Relaxed structures from a DFT study of randomly placed Sb atoms on Al sites in CuAl2 (I4/mcm); 11.9 per 100 lattice sites, or 18% of the Al sites

They can include metastable forms, forms that only their symmetry keeps from distorting, and reference structures, such as a clean host or a free molecule. Many lattices were held, and may come from another functional. Learned potentials proposed many of the starting structures, and made any amorphous part.

A periodic cell (115 Al, 70 Cu and 25 Sb atoms), relaxed in PBEsol with the lattice free:
210
Lattice="-12.1981 -6.1099 5.0384 -6.1073 12.2204 -5.0564 -3.045 -9.11 -12.5173" pbc="T T T"
Cu -9.117 3.092 -16.283
Sb -8.22 -0.89 -14.969
Al -10.24 1.032 -15.023
Cu -12.209 0.034 -13.79
Cu -9.146 2.941 -13.799
Cu -9.137 -3.011 -13.733
Sb -3.946 -6.927 -12.656
Al -13.136 -2.022 -12.654
Al -19.376 -1.923 -12.566
Sb -16.096 -0.822 -12.552
Sb -14.332 -5.151 -12.545
Al -11.194 -4.026 -12.534
Sb -17.412 -3.886 -12.507
Al -5.127 -3.93 -12.495
Al -7.036 -2.059 -12.455
Al -10.16 -0.927 -12.547
Al -14.114 1.18 -12.506
Al -11.247 2.07 -12.491
Al -8.152 -5.038 -12.438
Al -8.221 0.962 -12.444
Cu -9.115 -3.019 -11.283
Cu -12.252 0.066 -11.297
Cu -6.095 0.052 -11.275
Cu -9.206 3.06 -11.269
Cu -9.251 -9.126 -11.232
Cu -18.236 -6.114 -11.228
Cu -12.187 -6.095 -11.247
Cu -6.107 -5.943 -11.227
Cu -15.178 -2.957 -11.212
Sb -11.418 -2.201 -10.191
Al -10.081 -11.267 -10.058
Sb -13.119 -10.025 -10.076
Al -8.125 -0.947 -10.133
Al -10.157 1.069 -10.111
Al -7.231 -10.274 -9.962
Al -17.252 -8.126 -9.976
Al -11.123 -8.03 -9.994
Al -14.292 -7.068 -9.995
Al -10.122 -5.12 -10.039
Al -4.023 -4.991 -9.991
Al -13.331 -4.173 -9.955
Al -19.231 -3.938 -9.974
Al -7.046 -3.947 -9.998
Al -17.304 -1.962 -9.97
Al -5.096 -2.035 -10.004
Al -7.154 2.047 -10.031
Al -13.217 2.119 -10.016
Al -11.306 4.016 -9.975
Al -8.245 -6.98 -9.898
Al -16.276 -5.088 -9.939
Al -14.333 -0.879 -9.942
Al -16.192 1.054 -9.903
Al -8.197 5.158 -9.926
Sb -5.256 -8.267 -9.841
Cu -12.26 -12.241 -8.78
Cu -9.103 -9.096 -8.753
Cu -9.088 -3.086 -8.803
Cu -6.149 -0.048 -8.802
Cu -18.273 0.127 -8.788
Cu -12.257 0.087 -8.819
Cu -15.251 3.12 -8.781
Cu -9.172 3.083 -8.798
Cu -6.033 6.049 -8.781
Cu -15.267 -9.12 -8.712
Cu -12.158 -6.125 -8.734
Cu -18.28 -6.027 -8.714
Cu -6.145 -5.993 -8.742
Cu -15.301 -2.968 -8.748
Sb -9.94 -0.776 -7.786
Al -13.189 -2.032 -7.566
Al -16.169 -0.861 -7.576
Al -14.265 1.101 -7.588
Sb -5.195 2.142 -7.607
Al -17.283 2.163 -7.577
Al -11.254 2.193 -7.637
Al -13.233 4.097 -7.6
Al -7.205 4.183 -7.562
Al -10.136 5.184 -7.646
Al -16.38 -7.197 -7.473
Al -10.059 -6.996 -7.46
Sb -14.381 -5.212 -7.464
Al -8.15 -5.096 -7.514
Al -11.126 -4.09 -7.517
Al -5.126 -3.945 -7.509
Sb -19.202 -2.069 -7.511
Al -7.012 -2.081 -7.544
Al -4.046 -1.002 -7.531
Al -8.068 1.139 -7.536
Al -8.216 7.075 -7.539
Al -14.224 -11.093 -7.421
Sb -11.241 -9.982 -7.397
Al -13.248 -8.076 -7.421
Al -7.123 -8.126 -7.405
Al -17.318 -4.056 -7.45
Sb -3.916 -6.85 -7.307
Cu -12.192 0.207 -6.351
Cu -12.226 6.181 -6.352
Cu -9.133 9.154 -6.379
Cu -9.031 -3.111 -6.302
Cu -3.082 -3.002 -6.27
Cu -18.203 0.045 -6.269
Cu -6.099 -0.025 -6.284
Cu -15.245 3.093 -6.293
Cu -9.082 3.081 -6.3
Cu -6.117 6.204 -6.31
Cu -12.248 -12.173 -6.208
Cu -15.228 -9.104 -6.215
Cu -9.108 -9.086 -6.193
Cu -12.096 -6.141 -6.198
Cu -6.165 -6.05 -6.228
Cu -15.391 -2.995 -6.235
Al -5.139 -2.082 -5.061
Al -8.062 -1.04 -5.067
Al -2.073 -0.953 -5.062
Al -3.962 0.913 -5.06
Al -10.096 1.029 -5.092
Al -16.256 1.102 -5.052
Al -7.151 1.997 -5.05
Sb -11.298 4.024 -5.108
Al -14.339 5.182 -5.103
Al -8.221 5.216 -5.081
Al -10.128 7.09 -5.085
Al -7.268 8.061 -5.086
Al -14.25 -13.106 -5
Al -8.14 -7.08 -4.961
Al -16.246 -5.186 -4.962
Al -10 -5.175 -4.979
Al -4.1 -5.062 -4.955
Al -7.05 -4.026 -4.992
Al -17.38 -2.063 -4.99
Sb -11.009 -1.898 -5.039
Sb -14.33 -0.842 -5.013
Sb -19.232 2.141 -4.971
Al -13.271 2.09 -5.025
Sb -5.107 4.062 -5.029
Al -13.192 -10.059 -4.91
Al -11.193 -8.142 -4.892
Al -14.246 -7.111 -4.879
Sb -13.083 -4 -4.818
Cu -6.097 -6.109 -3.761
Cu -3.118 -3.025 -3.778
Cu -6.027 0.002 -3.819
Cu -2.992 3.024 -3.77
Cu -15.278 3.087 -3.791
Cu -9.168 3.112 -3.786
Cu -12.249 6.167 -3.813
Cu -6.145 6.177 -3.788
Cu -9.113 9.16 -3.803
Cu -15.26 -9.116 -3.707
Cu -12.132 -6.141 -3.683
Cu -9.083 -3.1 -3.73
Cu -15.249 -2.995 -3.695
Cu -12.169 0.125 -3.719
Al -2.076 0.924 -2.68
Al -16.246 5.17 -2.675
Al -14.333 7.074 -2.656
Al -5.119 -4.076 -2.569
Al -7.045 -2.151 -2.629
Al -1.022 -2.044 -2.554
Al -4.006 -0.983 -2.649
Sb -8.311 0.822 -2.568
Al -4.953 1.93 -2.576
Al -13.249 4.061 -2.627
Al -10.125 5.201 -2.565
Al -11.149 8.121 -2.595
Al -14.114 -11.007 -2.508
Al -13.172 -8.137 -2.499
Al -10.079 -7.056 -2.482
Al -8.157 -5.13 -2.539
Al -16.144 -0.845 -2.469
Al -14.216 1.074 -2.457
Al -17.268 2.043 -2.542
Al -11.299 2.102 -2.527
Al -8.241 7.106 -2.511
Al -14.276 -5.222 -2.383
Al -11.149 -4.083 -2.415
Al -10.252 -1.125 -2.365
Sb -6.976 3.952 -2.428
Al -3.902 5.189 -2.43
Al -13.125 -2.072 -2.331
Cu -12.189 6.128 -1.358
Cu -6.161 -0.018 -1.313
Cu -15.227 3.046 -1.285
Cu -9.189 3.015 -1.263
Cu -3.089 3.136 -1.292
Cu -12.183 -6.116 -1.234
Cu -15.133 -3.061 -1.228
Cu -9.123 -3.061 -1.247
Cu -12.18 0.016 -1.228
Sb -5.225 -2.199 -0.076
Al -2.05 -1.059 -0.056
Al -16.13 0.932 -0.073
Sb -17.458 3.954 -0.141
Al -11.133 -8.087 -0.032
Al -10.142 -5.125 -0.012
Al -7.196 -4.155 -0.041
Al -13.147 -4.057 0.015
Al -11.259 -2.132 0.006
Al -14.218 -0.98 0.03
Al -8.212 -0.997 -0.023
Al -10.146 0.952 0.013
Sb -4.054 0.97 -0.005
Al -13.275 1.932 0.026
Al -7.081 2.101 0.119
Cu -12.217 -6.142 1.222
Cu -9.114 -3.098 1.227
Cu -12.23 0.016 1.261
Al -11.22 -4.089 2.398
Al -13.21 -2.042 2.463
Cu -12.226 -6.1 3.696

A periodic cell (115 Al, 70 Cu and 25 Sb atoms), relaxed in PBEsol with the lattice free, with forces of up to 0.10 eV/Å left:
210
Lattice="-3.0584 -3.0478 -12.5544 -3.0726 -15.2622 2.5205 -15.275 3.0333 2.5109" pbc="T T T"
Cu -6.066 -6.119 -11.344
Cu -9.113 -3.144 -11.305
Cu -3.085 -3.07 -11.284
Al -7.178 -16.337 -10.066
Sb -5.279 -14.339 -10.059
Al -8.197 -13.142 -10.093
Al -10.087 -11.226 -10.056
Al -7.124 -10.123 -10.147
Al -5.124 -8.116 -10.15
Al -8.059 -7.151 -10.09
Al -4.04 -5.103 -10.057
Al -7.027 -4.171 -10.07
Al -5.014 -2.084 -10.051
Al -10.012 -5.261 -9.992
Al -13.295 -4.078 -10.01
Al -14.292 -1.082 -9.999
Sb -11.25 -8.235 -9.921
Sb -11.137 -2.018 -9.854
Cu -9.045 -15.206 -8.782
Cu -6.169 -12.18 -8.82
Cu -12.114 -12.102 -8.775
Cu -9.083 -9.17 -8.785
Cu -15.209 -9.092 -8.85
Cu -18.384 -6.054 -8.843
Cu -6.056 -6.143 -8.806
Cu -9.073 -3.24 -8.78
Cu -3.044 -3.051 -8.774
Cu -12.238 -6.043 -8.747
Cu -15.31 -3.068 -8.745
Al -9.923 -12.977 -7.661
Sb -5.284 -9.974 -7.699
Al -19.472 -8.014 -7.677
Al -10.834 -16.662 -7.609
Al -13.521 -14.152 -7.624
Sb -16.141 -6.882 -7.592
Al -3.919 -6.946 -7.632
Al -8.157 -5.248 -7.56
Al -4.941 -4.194 -7.553
Sb -19.303 -14.402 -7.531
Al -7.066 -14.233 -7.511
Al -16.357 -13.275 -7.464
Al -8.133 -11.123 -7.51
Sb -17.45 -10.068 -7.534
Al -11.15 -10.105 -7.469
Al -7.266 -7.995 -7.539
Al -14.164 -5.02 -7.492
Al -11.089 -4.21 -7.502
Al -17.368 -3.925 -7.524
Sb -6.923 -2.287 -7.484
Al -16.294 -1.001 -7.457
Al -5.182 -16.233 -7.385
Sb -14.337 -11.278 -7.449
Al -13.117 -8.169 -7.403
Al -10.138 -7.07 -7.407
Sb -13.116 -2.138 -7.347
Sb -9.836 -0.669 -6.414
Cu -9 -15.253 -6.319
Cu -6.142 -12.203 -6.254
Cu -12.161 -12.097 -6.255
Cu -9.143 -9.113 -6.261
Cu -6.089 -6.085 -6.3
Cu -18.322 -5.964 -6.314
Cu -3.026 -3.044 -6.28
Cu -15.41 -15.155 -6.201
Cu -18.309 -12.242 -6.187
Cu -15.204 -9.082 -6.209
Cu -12.216 -6.112 -6.246
Cu -9.197 -3.242 -6.217
Cu -15.312 -3.068 -6.216
Cu -12.335 0.094 -6.174
Sb -11.476 -14.545 -5.887
Al -8.145 -13.195 -5.107
Al -10.165 -11.142 -5.072
Al -3.976 -5.121 -5.1
Al -6.992 -16.239 -5.016
Al -14.4 -13.15 -4.973
Al -7.259 -10.226 -4.959
Al -11.225 -8.15 -5.02
Sb -5.228 -8.229 -4.958
Al -8.265 -7.081 -4.985
Al -10.182 -5.19 -4.957
Al -16.216 -5.075 -4.951
Al -13.32 -4.204 -4.966
Al -7.161 -4.199 -5.011
Al -17.283 -2.021 -4.996
Al -4.957 -2.043 -5.043
Al -16.292 1.005 -4.998
Al -17.441 -14.261 -4.875
Al -5.176 -14.327 -4.946
Al -16.284 -11.288 -4.873
Al -19.478 -10.316 -4.925
Al -13.162 -10.023 -4.923
Sb -17.449 -8.258 -4.909
Al -14.249 -7.054 -4.923
Al -7.705 -1.445 -4.871
Al -14.405 -0.9 -4.927
Sb -3.999 -11.389 -4.803
Al -11.352 -2.37 -4.807
Cu -8.99 -15.303 -3.782
Cu -12.342 -12.093 -3.792
Cu -9.215 -9.172 -3.758
Cu -2.997 -9.129 -3.751
Cu -6.188 -6.15 -3.759
Cu -18.244 -5.958 -3.764
Cu -2.974 -3.036 -3.794
Cu -18.375 -12.209 -3.695
Cu -6.234 -12.246 -3.707
Cu -15.279 -9.161 -3.725
Cu -12.22 -6.13 -3.738
Cu -15.296 -3.051 -3.739
Cu -9.148 -3.136 -3.693
Cu -12.255 0.023 -3.716
Sb -10.074 -13.096 -2.868
Al -10.18 -7.137 -2.577
Sb -5.132 -4.032 -2.574
Al -3.927 -0.968 -2.598
Al -5.099 -16.266 -2.496
Al -7.005 -14.336 -2.471
Al -14.372 -11.161 -2.515
Al -8.143 -11.123 -2.469
Al -11.308 -10.041 -2.524
Al -13.251 -8.162 -2.505
Al -7.191 -8.169 -2.486
Al -3.99 -7.045 -2.457
Al -14.317 -5.16 -2.496
Al -8.232 -5.238 -2.531
Al -2.031 -5.107 -2.527
Al -11.183 -4.16 -2.527
Al -17.329 -3.971 -2.499
Al -0.979 -2.068 -2.54
Al -10.236 -1.091 -2.514
Al -16.284 -0.985 -2.501
Al -14.354 0.986 -2.485
Al -13.621 -13.82 -2.365
Al -4.122 -13.258 -2.448
Al -16.352 -13.168 -2.421
Al -17.268 -10.3 -2.434
Al -5.255 -10.104 -2.374
Al -16.194 -7.018 -2.416
Sb -13.16 -2.154 -2.441
Al -7.09 -2.163 -2.36
Cu -12.293 -12.063 -1.28
Cu -9.215 -9.152 -1.254
Cu -3.164 -9.131 -1.316
Cu -6.144 -6.164 -1.25
Cu -12.291 -6.111 -1.278
Cu -3.001 -3.032 -1.283
Cu -6.104 -0.069 -1.303
Cu -9.059 -15.328 -1.244
Cu -18.375 -12.223 -1.211
Cu -6.164 -12.214 -1.24
Cu -15.358 -9.133 -1.248
Cu -15.325 -3.059 -1.238
Cu -9.185 -3.093 -1.24
Cu -12.236 -0.001 -1.213
Sb -11.375 -14.352 -0.194
Al -10.143 -11.225 -0.156
Al -11.337 -8.232 -0.152
Al -5.093 -14.258 -0.082
Al -8.213 -13.154 -0.116
Al -4.099 -11.238 -0.093
Al -13.318 -10.123 -0.081
Al -14.301 -7.086 -0.117
Al -2.135 -6.972 -0.092
Al -16.279 -5.068 -0.075
Al -0.978 -4.026 -0.065
Al -16.352 -11.218 0.019
Al -7.113 -10.129 -0.02
Al -17.433 -8.264 0.018
Al -5.172 -8.198 -0.044
Al -8.08 -7.222 -0.037
Sb -10.104 -5.253 -0.039
Al -4.04 -5.118 0.011
Al -13.255 -4.057 0.018
Al -7.025 -4.064 0.023
Al -5.082 -2.171 0.043
Al -1.911 -1.148 -0.004
Al -10.342 1.064 0.016
Al -13.299 1.988 -0.028
Al -14.502 -13.144 0.117
Al -11.343 -2.091 0.11
Al -14.351 -0.937 0.085
Sb -8.316 -0.941 0.068
Cu -12.352 -12.29 1.206
Cu -6.055 -12.174 1.222
Cu -15.317 -9.207 1.222
Cu -9.171 -9.08 1.232
Cu -3.131 -9.089 1.178
Cu -6.074 -6.148 1.218
Cu -15.29 -3.042 1.224
Cu -18.359 -12.253 1.26
Cu -12.273 -6.156 1.252
Cu -9.203 -3.045 1.32
Cu -12.248 0.008 1.297
Sb -6.974 -14.454 2.311
Sb -11.395 -10.123 2.302
Sb -16.186 -6.902 2.256
Al -14.44 -11.305 2.389
Al -17.452 -10.17 2.392
Al -13.292 -8.136 2.364
Al -14.182 -4.948 2.422
Al -10.271 -13.262 2.477
Al -10.192 -7.123 2.492
Al -11.297 -3.942 2.49
Al -13.267 -2.002 2.46
Sb -8.241 -11.297 2.587
Al -14.321 0.906 2.554
Cu -18.408 -12.251 3.737
Cu -15.199 -9.242 3.698
Cu -12.389 -12.244 3.753

A periodic cell (115 Al, 70 Cu and 25 Sb atoms), relaxed in PBEsol with the lattice free:
210
Lattice="12.2064 -6.1073 -0.0005 -3.0529 -9.1628 12.5609 -3.0473 -9.1532 -12.5527" pbc="T T T"
Cu -3.006 -9.206 -11.315
Al -0.931 -10.119 -10.222
Al 7.053 -14.291 -10.053
Al 4.009 -13.248 -10.065
Al 2.08 -11.352 -10.145
Cu 9.079 -15.248 -8.874
Cu 0.006 -12.361 -8.859
Cu 3.038 -15.311 -8.829
Cu 6.129 -12.246 -8.806
Al 6.97 -16.133 -7.724
Al 8.172 -13.146 -7.701
Al 5.015 -14.216 -7.634
Al 2.074 -13.274 -7.608
Sb -2.108 -11.3 -7.624
Sb 1.098 -10.228 -7.606
Al 7.099 -10.097 -7.59
Al -0.902 -14.392 -7.544
Al 3.986 -11.29 -7.521
Sb -1.018 -8.115 -7.501
Cu 5.978 -12.2 -6.358
Cu 6.083 -18.349 -6.293
Cu 9.029 -15.424 -6.267
Cu 2.989 -15.234 -6.319
Cu 0.014 -12.287 -6.266
Cu 3.085 -9.093 -6.292
Cu -0.006 -5.965 -6.257
Al 3.926 -6.988 -5.184
Al 2.072 -17.36 -5.063
Al -0.993 -16.247 -5.124
Al 1.011 -14.248 -5.11
Sb 7.037 -14.246 -5.075
Al 3.931 -13.112 -5.052
Al 4.976 -10.207 -5.075
Al 7.026 -8.134 -5.15
Sb 5.008 -16.342 -5.041
Al -1.982 -13.299 -4.993
Al 2.085 -11.223 -4.985
Sb 7.929 -10.956 -4.959
Al 1.062 -8.031 -5.017
Al 7.096 -20.44 -4.928
Al 8.312 -17.493 -4.877
Al -0.95 -10.162 -4.946
Al -0.858 -3.926 -4.905
Sb -2.14 -6.903 -4.75
Cu 6.172 -18.4 -3.761
Cu -3.035 -15.28 -3.791
Cu 3.072 -15.144 -3.754
Cu 0.022 -12.263 -3.785
Cu 3.022 -9.116 -3.812
Cu 5.991 -12.214 -3.662
Cu -2.929 -9.236 -3.697
Cu 9.302 -9.133 -3.701
Cu 0.084 -6.053 -3.684
Sb 0.832 -16.047 -2.739
Al 2.184 -19.256 -2.646
Al -2.214 -17.347 -2.629
Al -5.088 -16.262 -2.577
Sb 5.192 -8.329 -2.576
Al 5.141 -20.366 -2.549
Al -1.181 -14.093 -2.499
Al -4.007 -13.245 -2.502
Al 2.104 -13.142 -2.481
Sb 0.929 -10.108 -2.456
Al 11.306 -8.184 -2.465
Sb 8.328 -7.038 -2.477
Sb 3.869 -5.184 -2.535
Al 4.054 -17.376 -2.439
Sb 7.044 -16.179 -2.354
Al 5.005 -14.154 -2.407
Al -2.089 -11.308 -2.442
Al 4.027 -11.272 -2.445
Al 10.236 -11.171 -2.374
Al 1.961 -7.144 -2.425
Al 0.932 -4.011 -2.443
Al -0.992 -8.125 -2.332
Al 8.264 -13.125 -2.23
Al 7.145 -10.271 -2.249
Cu -3.104 -15.291 -1.28
Cu 3.079 -21.267 -1.228
Cu 6.116 -18.378 -1.236
Cu 0.072 -18.343 -1.221
Cu 3.098 -15.225 -1.241
Cu -0.02 -12.255 -1.223
Cu 6.115 -12.261 -1.17
Cu -2.972 -9.155 -1.174
Cu 9.184 -9.234 -1.194
Cu 3.059 -9.145 -1.197
Cu 0.01 -6.111 -1.185
Cu 6.076 -6.147 -1.177
Cu 2.959 -3.063 -1.189
Al -3.993 -17.407 -0.052
Sb 5.239 -22.307 0.008
Al 7.219 -20.277 -0.012
Al 4.174 -19.357 0.006
Sb 2.229 -17.394 -0.002
Sb -0.948 -16.153 0.038
Al 1.081 -14.131 0.027
Al 4.014 -13.184 0.044
Al -2.093 -13.144 0.037
Al 5.072 -10.209 0.02
Al 10.167 -7.136 0.034
Al 0.961 -2.089 -0.009
Al 0.945 -20.493 0.095
Al -2.124 -19.334 0.123
Al 8.224 -17.373 0.096
Al 5.175 -16.224 0.08
Al 7.106 -14.29 0.124
Al 2.089 -11.266 0.078
Al 8.253 -11.324 0.059
Al -0.985 -10.148 0.092
Al 0.985 -8.166 0.115
Al 7.075 -8.23 0.067
Al -2.026 -7.127 0.078
Al 3.963 -7.088 0.121
Al 2.039 -5.161 0.07
Al -0.919 -4.042 0.053
Al 8.204 -5.181 0.17
Al 5.095 -4.104 0.152
Cu 9.219 -9.179 1.239
Cu 3.046 -21.38 1.27
Cu -0.076 -18.412 1.29
Cu 6.118 -18.338 1.265
Cu -3.105 -15.261 1.253
Cu 3.029 -15.224 1.282
Cu 6.068 -12.283 1.29
Cu -0.016 -12.194 1.252
Cu -3.043 -9.185 1.285
Cu 3.054 -9.197 1.26
Cu 6.1 -6.172 1.256
Cu 0.008 -6.14 1.279
Cu 3.033 -3.104 1.252
Al 7.086 -16.263 2.392
Al 5.132 -14.343 2.403
Al 3.901 -11.308 2.385
Al 10.158 -11.316 2.399
Sb 7.044 -10.092 2.44
Al 11.243 -8.206 2.373
Al 8.216 -7.031 2.443
Al 0.985 -4.089 2.406
Al -2.078 -17.298 2.509
Al 4.187 -17.21 2.525
Al -5.08 -16.251 2.455
Al -1.036 -14.177 2.515
Al -4.029 -13.217 2.46
Al 1.962 -13.234 2.49
Al 8.254 -13.227 2.483
Al -2.049 -11.259 2.457
Al 0.972 -10.145 2.469
Al -0.948 -8.204 2.501
Al 5 -8.094 2.484
Al 2.09 -7.117 2.504
Al 4.019 -5.199 2.505
Al 5.213 -20.398 2.559
Sb 2.162 -19.227 2.618
Al 0.908 -16.077 2.651
Cu -3.014 -15.209 3.743
Cu -0.024 -12.178 3.749
Cu 6.136 -12.25 3.738
Cu -2.958 -9.18 3.729
Cu 3.032 -9.178 3.732
Cu 9.154 -9.086 3.723
Cu 0.081 -6.186 3.724
Cu 6.092 -18.331 3.759
Cu 0.034 -18.172 3.754
Cu 3.03 -15.318 3.756
Al 7.061 -20.379 4.946
Sb 3.863 -13.115 4.943
Al 7.174 -8.053 4.917
Sb 8.315 -17.469 4.996
Al 4.982 -16.373 5.022
Al -0.944 -16.144 5.006
Sb 7.043 -14.381 5.01
Al 0.922 -14.249 5.007
Al -1.933 -13.295 5.004
Al 1.889 -11.093 4.977
Al -0.91 -10.095 4.985
Al 1.001 -8.181 4.963
Al -1.975 -7.178 4.995
Al 4.026 -7.095 5.024
Sb -1.083 -4.195 4.986
Al 2.088 -17.316 5.09
Al 8.256 -11.334 5.127
Sb 5.198 -10.025 5.104
Cu 6.155 -18.225 6.303
Cu 3.002 -15.258 6.274
Cu -0.029 -12.182 6.257
Cu 6.148 -12.215 6.323
Cu 2.985 -9.153 6.263
Cu -2.964 -9.141 6.295
Cu 0.049 -6.181 6.276
Al 2.011 -13.149 7.427
Al 0.899 -10.07 7.394
Al 5.143 -14.308 7.499
Al -1.05 -14.208 7.492
Al -0.987 -8.158 7.529
Al 7.141 -16.245 7.597
Al 8.244 -13.181 7.571
Al -2.015 -11.159 7.563
Al 4.014 -11.225 7.554
Al 7.134 -10.206 7.591
Cu 3.02 -15.246 8.707
Cu -0.1 -12.187 8.741
Cu 3.067 -9.132 8.73
Cu 6.159 -12.227 8.768
Cu -3.047 -9.151 8.779
Al 7.231 -14.187 9.991
Sb 1.915 -11.057 10.034
Sb 4.041 -13.13 10.113
Al -1.071 -10.164 10.051
Cu -3.039 -9.209 11.276
